Computed values

the CoCuNi(0 1 0) surface (space group Imm2) (8.8 Å thick film) was studied in revPBE (remark: doubtful: it includes the strain energy of another functional's geometry), where its surface energy equals 1.8 J/m2. The (1 1 0) face of calcium hydride fluoride (CaHF) (space group F-43m) (11.6 Å thick film) was studied in DFT (PBE), where its surface energy equals 0.5 J/m2.